Simulation summary

* BiMgGa₂O₆ (No. 15): r2SCAN ∂E_g/∂p -6.1 meV/GPa, calculated volumetric deformation potential of the energy gap 0.72 eV, calculated change in the smallest direct energy gap per unit volumetric strain 0.37 eV, fractional change in magnetic moment per fractional change in volume 0.22, bulk modulus B 118 GPa
* PbAl2Cl8 (C2/c): r2SCAN+rVV10 electron effective mass along a direction 2° from [001] 1.6 m_e, effective mass of electrons at an angle of 2° to the normal of the (100) plane 3.3 m_e, electron effective mass along the b axis 5.0 m_e
* V₇Os (No. 139): r2SCAN net magnetic moment μ 0.00 μ_B/atom
* BaAu₂AlSe₄ (No. 23): r2SCAN+rVV10 N(E_F) 0.31 per eV per atom
* Rb3Ac(AsO4)2 (P-3m1): r2SCAN effective mass of electrons 0.44 m_e
* AgCoRuF₆ (No. 163): r2SCAN+U shifted to the HSE06 gap RI (long-wavelength limit) 1.64, high-frequency dielectric constant ε_∞ 2.68, refractive index at 589 nm 1.66, birefringence Δn at long wavelengths 0.049, optical anisotropy Δn (589 nm) 0.051, E_onset (direct absorption, α = 1/μm) 3.77 eV
* ZrZnInAl (No. 47): r2SCAN elastic constant C44 75.5 GPa, elastic constant C55 73.1 GPa, elastic constant C66 65.0 GPa
* BaAu₆Ga₂Ge₂ (No. 2): r2SCAN interband contribution to ε_2 at 3 eV 11, interband contribution to ε_2 at 5 eV 4.8
* ZrZn₂Ga (No. 123): r2SCAN enthalpy of formation -0.47 eV per atom
* Ca2Pd3PtSb4 (P-4m2): r2SCAN spectral width of the hyperbolic regime 0.00 eV, average imaginary part of the interband relative permittivity (800–2500 nm) 38
* Tl₂PaI₂Br₄ (No. 12): r2SCAN+rVV10 electron effective mass along a direction 24° from the reciprocal axis c* 3.2 m_e, electron effective mass along the b axis 5.2 m_e, electron effective mass along an axis tilted 5 degrees from [10−1] 8.3 m_e
* Sr₂Pd₆Ge₃ (No. 189): r2SCAN interband contribution to ε_2 at 0.5 eV 69, interband contribution to ε_2 at 0.75 eV 48, interband contribution to ε_2 at 1 eV 27, interband contribution to ε_2 at 1.25 eV 18, interband contribution to ε_2 at 1.5 eV 16, interband contribution to ε_2 at 2 eV 17
* Fe₂Rh₅Ir (No. 139): r2SCAN absolute local spin moment on Fe including SOC 3.32 μ_B
* HfH₂Te (No. 160): r2SCAN shifted to the HSE06 gap ordinary refractive index at 589 nm 3.54, n_c(589 nm) 4.44
* BaZnOTe (No. 186): r2SCAN+rVV10 main component V_zz of the EFG tensor at Ba 12.8 ×10²¹ V/m², electric field gradient asymmetry η at the barium nucleus 0.00, magnitude of e²qQ/h at the Ba site 72.9 MHz, Ba NQR frequency ν_NQR (highest line) 36.5 MHz, main component V_zz of the EFG tensor at Zn -7.28 ×10²¹ V/m², electric field gradient asymmetry η at the zinc nucleus 0.00
* Mg₅Ga₁₂Al₂ (No. 12): r2SCAN partial DOS of Ga 4s states at E_F per eV and Ga atom 0.086, partial DOS of Ga 4p states at E_F per eV and Ga atom 0.27, partial DOS of Al 3p states at E_F per eV and Al atom 0.19